Computed values

As measured, Nd2O2S (P-3m1) has a density of 6.22 g/cm³ and a = 3.946, c = 6.79 Å (hexagonal). Within PBEsol, trigonal Nd2O2S in P-3m1 is found to have a density of 6.820 g/cc, an average nearest-neighbour interatomic distance of 2.431 Å, a cell length a of 3.867 Å, a c of 6.628 Å and an average nearest-neighbor distance at the 6-coordinate S site of 2.902 Å.

Within PBEsol, melilite-type Ba2CoSi2O7 (AFM stacking of FM (100) layers) is found to have a density of 4.579 g/cc and an average nearest-neighbour interatomic distance of 1.831 Å.

trigonal W4Se5Te3 in P3m1 was studied in rev-vdW-DF2, where its density equals 9.300 g/cc, its average nearest-neighbour interatomic distance equals 2.623 Å, its cell length a equals 3.383 Å, its c equals 27.25 Å and its average nearest-neighbor distance at the 6-coordinate W site equals 2.633 Å.

Within rev-vdW-DF2, tetragonal ZnFeO2 in P4/mmm is found to have a density of 6.252 g/cc, an average nearest-neighbour interatomic distance of 2.011 Å, a cell length a of 3.786 Å, a c of 2.839 Å and an average nearest-neighbor distance at the 4-coordinate Fe site of 1.893 Å.

As measured, Sb2S3 (Pnma) has a density of 4.64 g/cm³ (288 to 298 K). Within r2SCAN+D3(BJ), monoclinic Sb2S3 in C2/m is found to have a density of 4.443 g/cc, an average nearest-neighbour interatomic distance of 2.483 Å, a cell length a of 14.35 Å, a b of 3.787 Å, a c of 9.430 Å and a β angle of the conventional unit cell of 97.50 °.

Within r2SCAN, RhTaO4 in I41md is found to have a density of 8.546 g/cc, an average nearest-neighbour interatomic distance of 1.971 Å, a cell length a of 6.687 Å, a c of 6.047 Å and an average nearest-neighbor distance at the 6-coordinate Ta site of 1.992 Å.

Within PBE, tetragonal NaBiZr2O6 in P4mm (remark: doubtful) is found to have a density of 5.744 g/cc.

Within PBE, cubic SnGe in F-43m is found to have a density of 5.296 g/cc, an average nearest-neighbour interatomic distance of 2.691 Å, a cell length a of 6.214 Å and an average nearest-neighbor distance at the 4-coordinate Sn site of 2.691 Å.

Within PBE, ScCoGa5 in P4/mmm is found to have a density of 6.587 g/cc, an average nearest-neighbour interatomic distance of 2.575 Å, a cell length a of 4.146 Å, a c of 6.637 Å and an average nearest-neighbor distance at the 12-coordinate Sc site of 2.904 Å.

cubic Ag2TaNbO6 in Fm-3m was studied in PBEsol, where its density equals 7.881 g/cc, its average nearest-neighbour interatomic distance equals 2.138 Å, its cell length a equals 7.903 Å and its average nearest-neighbor distance at the 12-coordinate Ag site equals 2.794 Å.

monoclinic BiCl in C2/m was studied in r2SCAN+D3(BJ), where its density equals 6.487 g/cc, its average nearest-neighbour interatomic distance equals 2.830 Å, its cell length a equals 12.76 Å, its b equals 4.165 Å, its c equals 9.981 Å and its β angle of the conventional unit cell equals 109.3 °.

orthorhombic LiAlHf2O6 in Pmm2 was studied in PBE, where its density equals 6.253 g/cc, its average nearest-neighbour interatomic distance equals 1.976 Å, its cell length a equals 3.457 Å, its b equals 9.291 Å, its c equals 4.026 Å and its average nearest-neighbor distance at the 5-coordinate Hf site equals 2.027 Å.